We ran PBEsol ΔSCF on r2SCAN+rVV10 geometries on a surface Cu atom (bonded to H and 8 Cu; level with the adsorbate-free surface's top heavy atom; one of 3 alike) beside reacted HCl (split into Cl (on Cu) and H (on Cu)) on Cu(100) (clean surface) (surface concentration Γ = 0.99 nm⁻²) (remark: other products may be lower) and found that its Cu 2p3/2 binding energy (referenced to the Fermi level, calibrated to one measured line) is 932.60 eV and its E_B(Cu 2p3/2) − E_B(substrate Cu 2p3/2) is -0.21 eV.